At the DFT (r2SCAN) level, ZrAgZn2 in Fm-3m shows an electron-phonon coupling constant λ of 0.527 and a mean free path of electrons at 300 K of 5.463 nm.

At the DFT (r2SCAN) level, MgZn3Si2O8 in Cm shows an E_form of -2.23 eV atom⁻¹.

According to EAM (force field), MoCuAl in Imma has a Voigt–Reuss–Hill shear modulus of 50.71 GPa, a Hill Young's modulus E_H of 135.8 GPa, a ν_VRH of 0.339, a speed of sound (longitudinal, polycrystalline) of 5.475 km/s, an aggregate shear-wave velocity V_S of 2.702 km/s and a Debye temperature (elastic) of 367.4 K.

According to r²SCAN+rVV10, Ta2Se in P4/nmm (uniaxial [110] strain of -2.4%, laterally clamped) has a DOS near E_F (about ±0.2 eV) of 0.601 states/eV per atom.

At the HSE12 level, Ni3AuIn4 in Im-3m shows an average volume per atom of 16.3 Å^3/atom.

According to rSCAN, Co2SnSi2 in P-3m1 (using the Co2AlSi2 cell parameters) has a DOS near E_F (about ±0.2 eV) of 0.328 states/eV per atom.

At the DFT-LDA level, ZrHfTiO in Immm (remark: doubtful: it includes the strain energy of another functional's geometry) shows an E_form of -1.64 eV atom⁻¹.

At the DFT-LDA level, Nb3Ge in Pm-3m (remark: doubtful: it includes the strain energy of another functional's geometry) shows an E_form of -0.21 eV atom⁻¹.

At the EAM (force field) level, Ta5Pd2 in I4/mmm (+2.4% (001) biaxial strain) shows a softest optical mode frequency at q = 0 (negative if unstable) of 59.64 cm^-1.

According to DFT (r2SCAN), SnGeTiO6 in P312 (on the lattice of SnGeSiO6) has a softest optical mode frequency at q = 0 (negative if unstable) of 115.6 cm^-1.

According to DFT (r2SCAN), SiC in I212121 (+1% (001) biaxial strain) has a d_max from Si to its first coordination shell of 2.229 angstrom and an out-of-plane strain ε_⊥ for the (001) orientation of -0.745 %.

According to DFT-LDA, Co5Pd in P-3m1 (at 10 GPa) has a DOS near E_F (about ±0.2 eV) of 1.123 states/eV per atom, a spin polarization near the Fermi level of -67.67 % and a maximum site-projected spin moment of 1.663 μ_B.